WAlAs (110) [I4mm, tetragonal], film 11.6 angstroms in thickness / PBE (remark: doubtful: it includes the strain energy of another functional's geometry) / surface energy: 1.8 J/m2
CdSb [Pbca], (001) surface, 12.8 Å film / r2SCAN (remark: doubtful: it includes the strain energy of another functional's geometry) / surface energy: 0.3 J/m2